DFT results

Formula & Symmetry & System & Functional & Remark & Result \\
\hline
Ti$_2$NbCo$_6$Ni$_3$ & R3m & - & SevenNet-l3i5 (machine-learned potential) & - & lowest zone-center optical phonon frequency (negative if imaginary) 68.24 cm^-1 \\
Ag$_2$CdHfSSe$_3$ & Amm2 & - & DFT-r2SCAN & - & electron effective mass m* 0.68 m0 \\
CoNiW2P4 & P-3m1 & - & DFT-r2SCAN & - & atomic volume 13.2 Å³ per atom \\
HfCr3C2N2 & C2/m & - & DFT-PBEsol & - & atomic volume 9.1 Å³ per atom \\
TiPtAu & I4mm & - & PBEsol+DMFT & - & calculated electronic band gap 0.00 eV \\
Au$_5$Al & P4/mmm & - & LDA (VWN) & - & mean density of states in a window of roughly ±0.2 eV centred on E$_F$ 0.282 states/eV per atom \\
NbSn$_2$PtSe$_8$ & P2/m & with the lattice vectors of NbSn$_2$PtS$_8$ & MS1 & - & mean density of states in a window of roughly ±0.4 eV centred on E$_F$ 0.301 states/eV per atom \\
NaSbO$_3$ & Cmcm & - & DFT-r2SCAN & doubtful & hole conductivity effective mass (directional harmonic mean) 1.429 m0 \\
SrAg$_2$SeTe & P3m1 & +3% equibiaxial strain in (10-10) & DFT-PBEsol & - & energy difference ΔE with respect to the unstrained lattice 10.81 meV atom⁻¹; average in-plane normal stress (+ tensile, − compressive) 2.160 GPa \\
YPd$_2$Al & P6$_3$/mmc & +2% equibiaxial strain in (0001) & r²SCAN-L & - & atomic volume 19.2 Å³ per atom \\
LuGaF$_6$ & R-3 & - & DFT-PBEsol & - & E$_{form}$ -3.33 eV/atom \\
Ti$_5$VAg$_8$ & Cmmm & -2.4% equibiaxial strain in (001) & PBEsol+DMFT & not the ground state & largest long-lived d-shell local moment in the paramagnetic state 2.669 Bohr magnetons; largest unscreened (instantaneous) d-shell local moment 3.055 Bohr magnetons \\